We ran HSEsol on the (100) CaCu2Zn2 surface [I4/mmm, No. 139] (4.1 Å film) and found that its N(E) within ~0.2 eV of EF is 0.341 states/eV per atom.
We ran LDA on Mn2Fe3Al3 [Immm, No. 71] and found that its N(E) within ~0.2 eV of EF is 0.663 states/eV per atom.